Calculated properties

an intermediate of the gas-phase ligand exchange ScBr3 + BCl3 → ScBr2Cl + BBrCl2, singlet, with both the old and the new bonds by ωB97X-D3(BJ) → B-Br distance (bond that the reaction forms) 2.12 Å, B-Br Mayer bond order (bond that the reaction forms) 0.85